First-principles data

crystal; space group; case; theory; ¹⁴N isotropic hyperfine coupling constant [MHz]; ¹⁴N anisotropic hyperfine constant b (A∥ = a + 2b) [MHz]; CQ(¹⁴N) [MHz]; atomic spin population (Voronoi partitioning) [electrons]
cubic Y2O3; Ia-3; Al on Y's site next to N on O's site, charge +2, spin 1/2, on the Y site with 6 O at a mean 2.28 Å, about C1 symmetry, nucleus: N with 1 O at 1.39 Å, 1 Al at 1.92 Å and 1 Y at 2.39 Å, part of the defect and with the most spin; DD-PBE0 on HSE06 geometries; 30.8; 39.3; -6.67; 0.770